DFT results

Compound  Symmetry  Case  Functional  Result
Cs5Li6Sc36In27Te74  R3  -  r²SCAN+rVV10  volume 30 Å3/atom
Hf4VTe4  I4/m, No. 87  -  DFT (PBEsol)  formation energy from the elements -0.6 eV atom⁻¹
RbLaZrO4  P-421m, No. 113  -  r2SCAN meta-GGA  volumetric mass density 5.41 g/cm3; decomposition energy (negative if stable) -17 meV/atom; cohesive energy (E_coh) 6.41 eV atom⁻¹
Ni3ZnN (100) surface  Pm-3m, No. 221  slab: large  BEEF-vdW, on RPBE's structures  H adsorption energy (BEEF-vdW) -0.30 eV
RbBa7Sc4Nb4O24  P-4m2, No. 115  neutral vacancy on the O sublattice  r2SCAN meta-GGA  change in net spin moment caused by a single vacancy 0.00 Bohr magnetons
Sr2PtO4 (111) surface  Pbam, No. 55  -  r2SCAN meta-GGA  surface energy γ 1.1 J/m²
CsMg(BF4)3  R-3  -  r2SCAN meta-GGA  incompressibility 11 GPa
NbV5C3 (001) surface  C2/m, No. 12  -  r2SCAN meta-GGA  surface energy γ 2.8 J/m²
Ti3Cr2Si3  C2/m, No. 12  -  r2SCAN meta-GGA  incompressibility 124 GPa
HfMnRh2  Fm-3m  -  r2SCAN meta-GGA  volumetric mass density 11.69 g/cm3; decomposition energy (negative if stable) -38 meV/atom; cohesive energy (E_coh) 5.96 eV atom⁻¹; Fermi-level density of states 0.26 per eV per atom
Ni6GaO8  Fm-3m, No. 225  -  r2SCAN meta-GGA  volume 11 Å3/atom
Ta3Os  P4/nmm  -  r2SCAN meta-GGA  incompressibility 255 GPa
NiRhGe2  Pmn21, No. 31  -  r2SCAN meta-GGA  formation energy from the elements -0.4 eV atom⁻¹
Ca10V6O25  P1  -  r2SCAN meta-GGA  incompressibility 64 GPa
Zn2Sn3Ta2O13  P-1, No. 2  -  r2SCAN meta-GGA  volumetric mass density 7.44 g/cm3; decomposition energy (negative if stable) 27 meV/atom; cohesive energy (E_coh) 5.51 eV atom⁻¹
Pd5Ge2  C2/c, No. 15  -  r2SCAN meta-GGA  incompressibility 144 GPa